DFT results

Formula; Case; Functional; Remark; Result
hydrogenated amorphous silicon-carbon alloy (a-SiC:H) with 42 at.% H (model composition Si40C44H60); reaction Si-H + H2O → Si-OH + H2 of one molecule with one Si-H bond, at one 1.49 Å bond picked for a low product, with the attacked Si bonded to 1 H and 3 C, and the leaving H to 1 Si; r²SCAN on r²SCAN+rVV10 geometries; "the same calculation in r2SCAN+rVV10 missed its lab check on reaction energies; the glass is a bond-switching model"; reaction energy E_rxn (w.r.t. the isolated molecule and bare glass, by-product outgassed, negative if downhill) -0.97 eV
substitutional N at the O site in amorphous InGaZnO4 quenched at 270 K/ps; at an O site originally bonded to Ga at 1.87 Å, Zn at 2.03 Å, Zn at 2.05 Å, In at 2.26 Å, Fermi level at the conduction band minimum, against ½N2 and ½O2; HISS; "a learned potential made the glass; not checked against measurements, and a related check on crystals missed; a single hole may be bound too weakly; one site in one model"; formation energy at charge 0 5.26 eV
pair of neutral As and Re atoms in vacuum; lowest electronic state found, head-on collision, by centre-of-mass energy; scalar-relativistic r²SCAN; "not checked against measurements; lacks spin-orbit coupling, which matters here"; "distance of closest approach r0 at E = 1 eV 1.780 Å; distance of closest approach r0 at E = 3 eV 1.716 Å; distance of closest approach r0 at E = 10 eV 1.585 Å; distance of closest approach r0 at E = 30 eV 1.399 Å; distance of closest approach r0 at E = 100 eV 1.139 Å; distance of closest approach r0 at E = 300 eV 0.902 Å"
reaction WHCp2* → WH(Cp)* + (Cp)* on W(110); -; harmonic transition-state theory on rev-vdW-DF2; this method missed its lab check on barriers; "lg(k_fwd/s⁻¹) at 200 °C 10.3; lg(k_fwd/s⁻¹) at 300 °C 10.7; lg(k_fwd/s⁻¹) at 400 °C 11.0; log10 kb (s⁻¹ per site, unit coverages) at 300 °C 8.2"